Crystal  Case  Functional  Remark  Result
amorphous In-Ga-Zn oxide (In:Ga:Zn = 10:1:1)  16 O atoms (those within 4 Å of the defect) at an O vacancy with one H 2.5 Å away (charge -1; as H on metal; the missing O was bonded to 3 In and 1 Ga; the metals nearest to the vacant site are Ga at 1.6 Å, In at 2.1 Å, In at 2.2 Å, In at 2.4 Å and In at 3.6 Å)  DFT (r2SCAN)  not checked against measurements; a learned potential made the glass; the structure isn't a minimum in HSE06; metals trap two of the electrons, and in HSE06 such forms are almost never as stable as charge +1; without the cell's charged background, about 0.2 eV higher per unit of positive charge  average initial-state O 1s BE shift vs. the same atoms in the defect-free cell -0.11 eV
amorphous In-Zn oxide (In:Zn = 5:1)  11 O atoms (those within 4 Å of the defect) at interstitial H (charge -1; as H on metal; nearest metals In at 1.9 Å, In at 2.0 Å, In at 2.9 Å, In at 3.1 Å and In at 3.3 Å)  DFT (r2SCAN)  not checked against measurements; a learned potential made the glass; usually not the lowest form at this charge; includes a lasting rearrangement of the glass; without the cell's charged background, about 0.2 eV higher per unit of positive charge  average initial-state O 1s BE shift vs. the same atoms in the defect-free cell 0.04 eV
amorphous phase of In-Ga-Zn-O with 2:1:3 cation stoichiometry  12 non-hydroxyl O atoms (those within 4 Å of the defect) at interstitial H (charge -1; as a hydroxyl; nearest metals Zn at 2.5 Å, Zn at 2.6 Å, Zn at 2.6 Å, Ga at 2.7 Å and In at 2.7 Å)  DFT (r2SCAN)  not checked against measurements; a learned potential made the glass; it may ionize in a larger cell; metals trap two of the electrons, and in HSE06 such forms are almost never as stable as charge +1; without the cell's charged background, about 0.2 eV higher per unit of positive charge  average initial-state O 1s BE shift vs. the same atoms in the defect-free cell 0.05 eV
amorphous In-Zn oxide (In:Zn = 2:1)  14 non-hydroxyl O atoms (those within 4 Å of the defect) at interstitial H (charge +1; as a hydroxyl; nearest metals Zn at 2.4 Å, Zn at 2.5 Å, Zn at 2.5 Å, In at 2.8 Å and Zn at 2.9 Å)  DFT (r2SCAN)  not checked against measurements; a learned potential made the glass; without the cell's charged background, about 0.2 eV higher per unit of positive charge  average initial-state O 1s BE shift vs. the same atoms in the defect-free cell 0.11 eV
amorphous phase of In-Ga-Zn-O with 3:1:1 cation stoichiometry  10 non-hydroxyl O atoms (those within 4 Å of the defect) at interstitial H (charge -1; as a hydroxyl; nearest metals Zn at 2.5 Å, In at 2.6 Å, In at 2.6 Å, Ga at 2.6 Å and In at 2.9 Å)  DFT (r2SCAN)  not checked against measurements; a learned potential made the glass; metals trap two of the electrons, and in HSE06 such forms are almost never as stable as charge +1; includes a lasting rearrangement of the glass; without the cell's charged background, about 0.2 eV higher per unit of positive charge  average initial-state O 1s BE shift vs. the same atoms in the defect-free cell -0.02 eV
HfO2/SiO2 gate stack on Si0.5Ge0.5(001) biaxially strained to Si  model's 3 O atoms bonded to two Hf and one Si in the amorphous SiO2 on the channel's lower face in a stack  PBEsol on HSE06 geometries  atoms' shifts narrowly missed their lab check; one small model of the interface; the alloy is an ordered stand-in; includes this model's interface dipole  mean initial-state O 1s chemical shift referenced to the average binding energy in the interior of the amorphous SiO2 on the upper channel surface 0.25 eV; lowest O 1s binding energy shift in the initial-state approximation with respect to the average line position within the amorphous SiO2 on top of the channel 0.09 eV; upper end of the range of initial-state oxygen 1s XPS shifts from the mean peak position inside the amorphous SiO2 covering the channel's top face 0.42 eV
amorphous phase of In-Ga-Zn-O with 2:3:1 cation stoichiometry  12 non-hydroxyl O atoms (those within 4 Å of the defect) at interstitial H (charge +1; as a hydroxyl; nearest metals Zn at 2.5 Å, In at 2.7 Å, Zn at 2.7 Å, In at 2.8 Å and Ga at 3.1 Å)  DFT (r2SCAN)  not checked against measurements; a learned potential made the glass; includes a lasting rearrangement of the glass; without the cell's charged background, about 0.2 eV higher per unit of positive charge  average initial-state O 1s BE shift vs. the same atoms in the defect-free cell 0.06 eV
amorphous Ga-Zn mixed oxide with a molar Ga-to-Zn ratio of 1:2  11 non-hydroxyl O atoms (those within 4 Å of the defect) at interstitial H (charge +1; as a hydroxyl; nearest metals Ga at 2.2 Å, Ga at 2.4 Å, Zn at 2.5 Å, Zn at 2.7 Å and Zn at 2.9 Å)  DFT (r2SCAN)  not checked against measurements; a learned potential made the glass; without the cell's charged background, about 0.2 eV higher per unit of positive charge  average initial-state O 1s BE shift vs. the same atoms in the defect-free cell 0.20 eV